First-principles data

| formula | space group | case | theory | result |
|---|---|---|---|---|
| La2Sc4Ge3O2 | I4/mmm | - | HSE12s | computed E_g 0.00 eV |
| Y2CuGeBi | P63/mmc | neutral Y vacancy, 30-atom cell | DFT (r2SCAN) | average outward relaxation of the first-neighbor shell around the defect -0.096 Å; displacement d_max of the most displaced host atom 0.194 Å |